| compound | case | method | remark | ⁶⁷Zn quadrupole coupling C_Q (eQV_zz/h) [MHz] |
|---|---|---|---|---|
| melt-quenched amorphous InGaZnO4 (quench rate 270 K/ps) | Zn atom (bonded to 4 O; to 3 O without the defect; 3.89 Å from the defect) at interstitial H (charge -1; as H on metal; nearest metals Ga at 1.6 Å, Ga at 2.0 Å, In at 2.6 Å, Zn at 3.5 Å and Zn at 3.5 Å) | HSE06 on r2SCAN geometries | such values missed their lab check; a learned potential made the glass; usually not the lowest form at this charge; the sign means little, as η is near 1 | 30.2 |